First-principles data

compound, space group, functional, remark, E_f [eV per atom]
GaAlS2Se, Cm, DFT (PBEsol), -, -0.8
Au4Cu5Zn, C2/m, BEEF-vdW, doubtful: it includes the strain energy of another functional's geometry, 0.0